Simulation summary

Mo2P4O15 (P21) was studied in r²SCAN+U, where its nearest neighbours (P–O) equals 1.48 Å and its nearest neighbours (Mo–O) equals 1.65 Å.
Within r²SCAN, GaMg$_{6}$Si (#38) is found to have a nearest neighbours (Mg–Ga) of 2.80 Å and a nearest neighbours (Mg–Si) of 2.80 Å.